We ran HSE06 on LiSrMnBr₆ (P312) and found that its maximum magnitude of the atomic-sphere moment μ(Br) is 0.13 μ_B.
We ran r2SCAN+rVV10 with HSE06 band edges on lanthanum indate (010) with a chromium(110) overlayer (remark: the interface didn't stay intact) and found that its barrier height Φ_Bn is 0.78 eV.
When hole transport in ZrSnTe₄ (Cmc2₁) is calculated with r2SCAN with spin–orbit coupling (remark: The undoped crystal's own electrons and holes change the coefficient by 10 μV/K or more up to 10¹⁹ per cm³ at 600 K and up to 10²⁰ at 900 K, and the second set's often at heavier doping and lower temperature too. Those values hang on the gap, and on giving electrons and holes the same relaxation time. r2SCAN usually makes a gap too narrow. HSE06 gives these bands a gap of 0.50 eV), the (PF/τ)_max (900 K, abs(S) ≥ 100 μV/K) is 13 ×10¹⁰ W/(m K² s).
We ran r2SCAN on Mn (Im3̄m) and found that its asymptotic Curie temperature is -1760 K.
When Ba₂Au₃In₆ (P6̄2m) is calculated with r2SCAN, the Au-site V_zz is -8.06 ×10²¹ V/m² and the EFG asymmetry parameter η at the Au site is 0.89.
We ran r2SCAN with spin–orbit coupling on TaFeB₂ (Pnma) and found that its local orbital moment on Ta for spin quantisation along the a axis is -0.005 μ_B.
When Cs₂Hg₂GeI₄ (I4/mmm) is calculated with r2SCAN+rVV10, the Hg-site V_zz is -9.34 ×10²¹ V/m² and the EFG asymmetry parameter η at the Hg site is 0.00.
When a barium antisite on the scandium site in double perovskite Ba₂ScTaO₆ (Fm3̄m) (optimal growth conditions for forming the defect) is calculated with r2SCAN with HSE06 band edges (remark: further charges may be stable), the formation energy with the Fermi level at midgap is 2.36 eV.
We ran r2SCAN on Ir-193 Mossbauer data on Y₂RhIrAl₄ (Amm2) and found that its ΔE_Q(Ir) is -1.58 mm/s, its Ir-site V_zz is -9.62 ×10²¹ V/m² and its EFG asymmetry parameter η at the Ir site is 0.64.
We ran r2SCAN with spin–orbit coupling on CaMnGa₃ (I4̄m2) and found that its m_orb(Mn) for M ∥ c is 0.015 μ_B and its local orbital moment on Mn for spin quantisation along the a axis is 0.012 μ_B.
When a hydrogen interstitial defect in CuHg₂AlTe₄ (Pmn2₁) is calculated with HSE06, the (1+/1-) charge transition level above the VBM is 0.60 eV and the (1+/1-) charge transition level below the CBM is 0.41 eV.
When electrons in WMo2Te4Se2 (P3m1) is calculated with r2SCAN with spin–orbit coupling (remark: The undoped crystal's own electrons and holes change the coefficient by 10 μV/K or more up to 10¹⁸ per cm³ at 600 K and up to 10¹⁹ at 900 K, and the second set's often at heavier doping and lower temperature too. Those values hang on the gap, and on giving electrons and holes the same relaxation time. r2SCAN usually makes a gap too narrow. HSE06 gives these bands a gap of 0.71 eV), the thermopower at 600 K for a doping level of 1e+21 cm⁻³ is -65 μV K⁻¹.
We ran r2SCAN with HSE06 band edges on a tin-on-gallium substitution in BaGa₂Si₂O₈ (C2/c) (8f site, fractional coordinates 0.08, 0.12, 0.53) and found that its zero-phonon energy for hole capture at a centre of charge 0 is 4.20 eV, its reorganization energy for hole capture by the q = 0 defect is 1.89 eV, its average phonon energy ⟨ħω⟩ for hole trapping at a defect of charge 0 is 57 meV, its photoluminescence peak energy for radiative recombination of a valence-band hole with the defect in charge state 0 is 2.31 eV and its PL band width W(300 K) for hole capture by the 0 state is 0.86 eV.
When Zn₂(BO₃)(OH) (P2₁) (at a temperature of 300 K) is calculated with r2SCAN, the κ_lat (a axis) is 4.9 W/(m K), the b-direction phonon thermal conductivity k_ph is 6.9 W/(m K) and the lattice thermal conductivity along the c axis is 3.2 W/(m K).
When an yttrium-on-barium substitution in Ba₂NH (R3̄m) (optimal growth conditions for forming the defect) is calculated with r2SCAN with HSE06 band edges (remark: further charges may be stable), the defect formation energy ΔH_D,q (q = +1, E_F = E_V) is -0.65 eV and the defect formation energy ΔH_D,q (q = 0, E_F = E_V) is 1.33 eV.
When Mo on V's site in V2O5 (Cc) (site 4a at 0.2 0.27 0.71, in the growth that favours it most) is calculated with r2SCAN with HSE06 band edges (remark: further charges may be stable), the defect formation energy ΔH_D,q (q = +1, E_F = E_V) is -2.37 eV.